Simulation summary

Q: What does transition-state theory on optB88-vdW//r2SCAN+rVV10 give for GaCl3 adsorbed on a full inhibitor layer of aniline (bound by aniline + OH* → C6H6N* + H2O; 4.2 per nm²) on a-HfO2 (6.7 OH/nm²) (surface cell area 1.19 nm², p = 10 Pa) (remark: not checked against measurements; one patch of a glass that a learned potential made; with estimated vibrations)?
A: The log10 of the equilibrium site occupancy (fraction of sites) by the intact molecule at 250 °C, neglecting reactions is -4.1.

Q: What does transition-state theory on rev-vdW-DF2//r2SCAN+rVV10 give for HfCl4 adsorbed on a full inhibitor layer of butylsilane (bound by SiH3(nBu) → SiC4H11* + ½ H2; 6.1 per nm²) on bare Cu(111) (1.48 nm² cell, gas at 10 Pa) (remark: not checked against measurements; with estimated vibrations)?
A: The log10 of the equilibrium site occupancy (fraction of sites) by the intact molecule at 250 °C, neglecting reactions is -10.6.